First-principles data

We ran PBEsol0 on a Sb atom occupying a Ge lattice site (site 1 of 2) in monoclinic Ge3N8Si3 in C2 (1 out of 6) (remark: doubtful: the moment doesn't fit the electron count, so bands are partly filled on this k-mesh) and found that its calculated widest gap near the Fermi level is 1.812 eV, its calculated gap between filled and empty levels is 0.000 eV, its net spin moment of the cell is 0.750 μB and its largest spin moment on one atom is 0.144 μB.
When rock-salt NbC in Fm-3m is calculated with DFT (PBE) (remark: doubtful), the density of states within about 0.4 eV of the Fermi level is 0.369 states/eV per atom.
We ran DFT-LDA on a neutral Ti-on-In antisite in Ti4InAlC2 in P-6m2 (under -1.5% of biaxial strain in the (0001) plane, 32-atom cell) and found that its density of states within about 0.4 eV of the Fermi level is 0.569 states/eV per atom.
We ran SevenNet-l3i5 (machine-learned potential) on a neutral In vacancy (site 2 of 3) in In3GaN4 in P3m1 (32-atom cell, from the pure elements) and found that its formation energy is 6.40 eV.
We ran DFT (PBE) on the (010) monoclinic Al5CoNi surface in Cm (4.2 Å thick film) (remark: doubtful: it includes the strain energy of another functional's geometry) and found that its surface energy is 1.38 J/m².
When the (10-10) WZ AsGa surface (10.6 Å thick film) is calculated with RPBE, the electron affinity is 3.66 eV. In the lab, AsGa (cubic, F-43m) shows an electron affinity of 4.07 eV.
When the (111) surface of fluorite CdF2 in Fm-3m (15.9 Å film) is calculated with PBEsol+D3(BJ), the electron affinity is 5.46 eV. Measurements on CdF2 (fluorite, Fm-3m) find an electron affinity of 4 eV (single crystal, photoemission yield).
We ran PBE+D2 on a neutral missing Cd atom (site 2 of 2) in monoclinic Cd2S4SeZn3 in Cm (30-atom supercell, elemental reference states) (remark: doubtful: it includes the strain energy of another functional's geometry) and found that its formation energy is 3.70 eV.
We ran revPBE+D3(BJ) on a neutral missing Cd atom in hexagonal CdZn5 in P-6m2 (supercell of 24 atoms) and found that its density of states within about 0.4 eV of the Fermi level is 0.275 states/eV per atom.
When a vanadium atom occupying a W lattice site in trigonal Mo3N4W in P-3m1 (1 out of 4) is calculated with DFT (r2SCAN), the lattice constant a is 2.843 Å, the lattice constant c is 11.40 Å, the mean distance from the doped site to its 6 nearest neighbours is 2.178 Å and the change in volume per atom is -0.853 %.
When the (001) Pt2Mo-type Ni2V surface (7.4 Å thick film) is calculated with DFT (PBEsol), the work function is 4.48 eV.
When the (110) tetragonal AuNi2TiZn2 surface in P4mm (8.4 Å thick film) is calculated with DFT (PBE), the mean distance to the nearest neighbour is 2.507 Å, the distance between the film's outermost nuclei is 6.683 Å and the shortest distance between two atoms is 2.410 Å.
When a (010)-oriented slab of Ga2Se3 (approximately 12 Å thick, with Te on the outermost Se sites) is calculated with DFT (PBEsol), the electron affinity is 4.14 eV.
When the (001) monoclinic GeO4Sn surface in P21/c (10.2 Å thick film) is calculated with hybrid DFT (HSE06), the electron affinity is 5.99 eV.
When the (10-10) trigonal Al2Cu surface in P-3m1 (7.4 Å thick film) is calculated with DFT (PBE), the work function is 4.10 eV.
When the (11-20) surface of CaAgAs in P63/mmc (4.4 Å film) is calculated with DFT (r2SCAN), the electron affinity is 3.40 eV.